B on Si's site near the interface of pseudomorphic Si0.75Ge0.25 on Si(001), in the silicon, 3.4 Å away from interface 1 by HISS (remark: one site in one model; shallow levels aren't counted) => thermodynamically stable charge state for all Fermi levels in the Si₀.₇₅Ge₀.₂₅ gap -1 e
La on Si's site near the interface of SiO2 on Si0.75Ge0.25(001) strained to Si, d = 1.7 Å from interface 1 into a-SiO₂, local coordination 4 × O by TASK (remark: one site in one model; shallow levels aren't counted) => thermodynamically stable charge state for all Fermi levels in the Si₀.₇₅Ge₀.₂₅ gap -1 e